First-principles data

Compound & Space group & Case & Functional & Remark & Result \\
\hline
interstitial H in amorphous In-Ga-Zn oxide (In:Ga:Zn = 1:1:4) & - & 156-atom sample no. 4, Fermi level at the conduction band minimum, against ½H2 & DD-PBE0 & a learned potential made the glass; the activation energy is too high, to judge by measurements & E$_{form}$,min + E$_{mig}$ (long-range), charge +1 0.62 eV \\
gaseous Pt(CO)2(NMe3) & - & name: dicarbonyl(trimethylamine)platinum & binary-encounter-Bethe (BEB) theory on G0W0 levels//ωB97X-D3(BJ) & not checked against measurements & σ$_{ion}$ (total, electron impact, 70 eV) 25.3 Å²; σ$_{ion}$ (total, electron impact, 100 eV) 24.9 Å²; σ$_{ion}$ (total, electron impact, 200 eV) 20.2 Å²; σ$_{ion}$ (total, electron impact, 500 eV) 12.1 Å²; σ$_{ion}$ (total, electron impact, 1000 eV) 7.41 Å² \\
amorphous InGaZnO_x (In/Ga/Zn molar ratio 4/1/1) & - & Ga atom (bonded to 5 O; 3.70 Å from the defect) at an O vacancy with one H 3.2 Å away (charge -1; as H on metal; the missing O was bonded to 2 In, 1 Ga and 1 Zn; the metals nearest to the vacant site are Ga at 1.5 Å, In at 1.9 Å, In at 2.1 Å, Ga at 3.7 Å and In at 3.8 Å) & LAK on r²SCAN geometries & such values missed their lab check; a learned potential made the glass; it may ionize in a larger cell; metals trap two of the electrons, and in HSE06 such forms are almost never as stable as charge +1; includes a lasting rearrangement of the glass & gallium-71 quadrupolar coupling C_Q -19.2 MHz \\
peroxyacetic acid oxidation of the Si-Si bond in SiF$_{3}$-Si(GeH$_{3}$)$_{3}$, a cluster model of SiGe, in water & - & 3 further explicit waters, etchant at 1 mol/L, multistep oxidation & r²SCAN-D4/SMD//B3LYP-D4 & this method missed its lab check; the change with temperature is unreliable & common logarithm of the transition-state theory (TST) rate per bond per second in 1 molar etchant at 80 °C 6.3 \\
anatase titanium dioxide & I4$_{1}$/amd & substitutional Bi impurity at the Ti site, net spin 1 μB at charge 0 and 0 μB at charge -1 & r²SCAN & one charge is never the lowest (negative U); such energies were too low in their lab check & vertical optical emission energy, conduction band to defect, charge 0 before capture 0.05 eV; vertical photoionization energy for electron emission from charge state -1 1.60 eV \\
aqueous [Hf(C3H2O4)2(OH)(H2O)2]⁻ & - & pentagonal bipyramidal, singlet, ligand bound by 4 carboxyl O; ligand, in any protonation state: malonate & ωB97M-V/SMD//B3LYP-D4 with no outer waters & - & HOMO energy -9.996 eV; LUMO eigenvalue (state may have diffuse character) 0.688 eV; ΔG$_{solv}$ (implicit solvent) -332.1 kJ mol⁻¹; electric dipole moment μ (centre-of-mass origin) 11.10 D \\
perovskite-type BaZrO$_{3}$ with 2 In on the Zr sublattice and 1 vacancy on the O sublattice per 8 formula units & - & lowest arrangement found, stress-free, space group Pmm2, pseudocubic axes a ≤ b ≤ c & PBEsol on r²SCAN+rVV10 geometries & not checked against measurements; its symmetry isn't settled & average Born effective charge of In along the a axis 3.83 e; mean Born effective charge Z*$_{bb}$ of In 3.83 e; mean Born effective charge Z*$_{cc}$ of In 2.27 e; average Born effective charge of O along the a axis -2.81 e; mean Born effective charge Z*$_{bb}$ of O -2.82 e; mean Born effective charge Z*$_{cc}$ of O -2.74 e \\
bare, unpassivated (110) In$_{0.5}$Ga$_{0.5}$As & - & surface As atom (bonded to Ga, and to O and Ru of the adsorbate; 1.5 Å above the adsorbate-free surface's top heavy atom) beside intact adsorbed RuO4, coverage 0.69 per nm² & HSE06 ΔSCF on r²SCAN+rVV10 geometries & its lab check passed, but had no case like this; the alloy is an ordered stand-in; a bond of the surface opens; less sure, as electrons probably drifted into a level that the hole pulls down & XPS chemical shift of As 3d5/2 from the substrate component 1.52 eV \\
pentatitanium trisilicide (Ti$_{5}$Si$_{3}$) & P6$_{3}$/mcm & V_Si–B complex, B next to 9 Ti, including the vacancy's formation, B taken from α-rhombohedral B, removed Si referred to the pure element & PBEsol on rescaled r²SCAN geometries & not checked against measurements & dissolution energy neglecting zero-point vibrations 1.35 eV \\
gaseous Si(OMe)3(dmp)⁺ & - & doublet, cation of: (3-dimethylaminopropyl)trimethoxysilane & ωB97X-D3(BJ) & - & shortest central atom–ligand distance d(Si–O) 1.621 Å; maximum Si–O distance (central atom to ligand) 1.639 Å; silicon–carbon distance (centre to ligand) 1.862 Å; internuclear separation R(Si–N) 3.458 Å; C–Si–N valence angle 72 °; minimum C-Si-O angle 106 ° \\
near-interfacial V_O in an amorphous HfO$_{2}$/Al$_{2}$O$_{3}$ bilayer, both layers amorphous & - & 3.0 Å into the amorphous Al2O3 from interface 1, at a site bonded to 3 Al, Fermi level at the VBM of amorphous HfO2, against O2 molecules & HISS & one site in one model; not converged with the cell's size; not checked against measurements & ΔE$_{f}$, charge state +1 2.03 eV \\
Sb-substituted AlN in the rocksalt structure (Sb cation-site fraction 8.33%) & - & stress-free, one quasi-random Al44Sb4N48 cell & LDA & not checked against measurements & lattice constant a 4.121 Å \\
(111) face of bare aluminum & - & ordered monolayer of the thiol C12H23F3S (R-SH → RS* + ½ H2, R = 12,12,12-trifluorododecyl), 4.84 molecules per nm², 1 per cell & optB88-vdW on rev-vdW-DF2 geometries & not checked against measurements; noisy by about 0.05 eV & surface work function prior to functionalisation 4.26 eV \\
HfZrO4 & Pc & Ta on Hf's site next to interstitial H, net spin 1 μB at charge -1 and 0 μB at charge -2, in a metastable form at charge -1 & r²SCAN & such energies were too low in their lab check & vertical photoionization energy for electron emission from charge state -2 1.65 eV \\
HfH(NH$_{2}$)Cl$_{2}$* fragmentation step giving HfHCl$_{2}$* + NH$_{2}$* on a HfN(100) slab with an Hf/N mixed termination & - & - & harmonic transition-state theory on rev-vdW-DF2 & this method missed its lab check on barriers & log10(k$_{1}$/s⁻¹), forward step, T = 200 °C -3.7; log10(k$_{1}$/s⁻¹), forward step, T = 300 °C -0.8; log10(k$_{1}$/s⁻¹), forward step, T = 400 °C 1.3; log10 of the reverse rate constant in s⁻¹ at 300 °C, per site at unit coverages 10.0 \\
Th migration along the Ti-terminated Ir(111)/TiN(111) coincidence interface & - & matched at 16:13 surface cells, rotated by 13.9°, TiN strained by 0.8% and 0.8% & r²SCAN & this method missed its lab check; an idealized interface & activation energy Q for diffusion parallel to [$\bar{1}$01], incl. any defect formation 2.79 eV; activation energy Q for diffusion parallel to [1$\bar{2}$1], incl. any defect formation 2.79 eV; activation energy in the easiest direction minus the bulk value -0.20 eV; Q$_{gb}$ − Q$_{v}$ + E$_{seg}$ (minimum over directions, E$_{seg}$ < 0 for segregation) -0.90 eV \\
In-Ga-O in the amorphous phase (In:Ga at. ratio 2:1) & - & In atom (bonded to 5 O; 3.43 Å from the defect) at two interstitial H from a split H2 (charge 0; as one H on metal and a hydroxyl; the metals nearest to either H are In at 1.8 Å, Ga at 2.6 Å, In at 2.7 Å, In at 2.7 Å and In at 2.8 Å) & r²SCAN & not checked against measurements; a learned potential made the glass; with the core hole its sign may differ & ΔE$_{B}$(In 1s, initial state) with respect to the pristine-film In average 0.07 eV; initial-state In 1s core-level binding energy shift relative to the same atom in the defect-free structure 0.03 eV \\
zinc-blende ZnTe & - & substitutional As impurity at the Zn site, charge +1, no free-carrier scattering & HSE06 (partly with r²SCAN force constants) + T-matrix and Boltzmann transport & the same calculation in r2SCAN missed its lab check on dopants that give free carriers; the defect's scattering is probably a little low; from a small supercell, whose images affect the defect strongly & lattice thermal conductivity κ$_{L}$ (300 K, 1e17 defects/cm³) 17.9 W/mK; lattice component of the thermal conductivity at 300 K with 1 × 10¹⁸ defects per cm³ 17.3 W/mK; phonon thermal conductivity at 300 K and a defect density of 1 × 10¹⁹ cm⁻³ 14.2 W/mK; κ$_{latt}$(300 K) at a defect concentration of 1×10²⁰ cm⁻³ 8.18 W/mK; phonon heat conductivity for 1 × 10²¹ defects per cubic centimeter at 300 K 3.17 W/mK \\
(0001)-oriented wurtzite-type Al$_{0.86}$Sc$_{0.14}$N between N-terminated MoN(0001) electrodes at zero bias & - & 8 cation planes thick, ordered alloy with zigzag chains of the rarer cation, NiAs-type MoN strained to fit the film, abrupt single-domain model & RPBE on r²SCAN+rVV10 geometries & not checked against measurements; an electrode reconstructed; sensitive to spin & out-of-plane E-field in the film (negative if depolarizing) 3.9 MV/cm \\
gaseous Ir(C5Me5)(CO) & - & name: carbonyl(pentamethylcyclopentadienyl)iridium & G0W0@ωB97X-D3(BJ)//ωB97X-D3(BJ) & not checked against measurements; a ground state's spin is unsure & binding energy of occupied level 13, counted from the highest, with levels of like energy grouped 12.1 eV; binding energy of occupied level 14, counted from the highest, with levels of like energy grouped 12.3 eV; binding energy of occupied level 15, counted from the highest, with levels of like energy grouped 13.1 eV; binding energy of occupied level 16, counted from the highest, with levels of like energy grouped 13.6 eV; binding energy of occupied level 17, counted from the highest, with levels of like energy grouped 14.2 eV; binding energy of occupied level 18, counted from the highest, with levels of like energy grouped 14.6 eV \\
clean (111) surface of iridium & - & band of the antisymmetric C-H stretch of CH3 bonded to C (4 modes per cell) at the reacting site after the step ZnEt2 → ZnEt* + Et*, 1.0 nm² cell & r²SCAN+rVV10 & the product may have lower forms & avg. bond length (stretching bonds) 1.097 Å \\
As-doped 2H-MoTe$_{2}$ (P63/mmc, 6.25% of Te sites substituted, 1.6×10²¹ cm⁻³) & - & bulk layered crystal, periodic array of neutral dopants, at the undoped r2SCAN+rVV10 lattice, no spin-orbit coupling & TASK on r²SCAN+rVV10 geometries & not checked against measurements; its carriers are neither clearly free nor bound & ΔE of the lowest split CBM level (doped minus undoped) 0.059 eV; spectral weight (split conduction band edge, lowest level) 80 %; ΔE of the second-lowest split CBM level (doped minus undoped) 0.170 eV; Bloch spectral weight of the next-to-lowest level of the split CB edge 11 % \\
MgSe$_{8}$Zn$_{7}$ & F$\bar{4}$3m & interstitial Ti, an ordered alloy & HSE & a lower state may be missing; this method missed its lab check on levels & zero-phonon transition energy for hole capture by the q = +1 defect 1.66 eV; d$_{FC}$ (hole capture, initial charge state +1) 0.26 eV; average phonon energy ⟨ħω⟩ for hole trapping at a defect of charge +1 27 meV; lower-bound estimate of the Huang–Rhys parameter S for hole trapping in charge state +1 9.7; ΔE$_{b}$ (classical, nonradiative hole capture, q = +1) 1.89 eV; PL peak position for radiative hole capture by the +1 charge state 1.40 eV \\
bare Mo(110) & - & C atom (in C14H20HfO; bonded to 3 H and Hf, and to 2 Mo of the surface) of reacted Hf(MeCp)2Me(OMe) (rearranged), coverage 0.65 per nm² & r²SCAN ΔSCF on r²SCAN+rVV10 geometries & its lab check passed, but had no case like this; other products may be lower & E$_{B}$(C 1s) (E$_{F}$ = 0, calibrated to one experimental line) 283.89 eV \\